| Formula | Space group | Functional | Shear modulus G [GPa] | Elastic modulus [GPa] | Poisson ratio (ν) | D_calc [g/cm³] | Bulk modulus [GPa] | Universal anisotropy index (5G_V/GR + KV/KR − 6) |
|---|---|---|---|---|---|---|---|---|
| Na₂SrP₄O₁₂ | P4/nbm, no. 125 | DFT (r2SCAN) | 39.0 | 96.9 | 0.24 | 3.08 | 61.6 | 0.14 |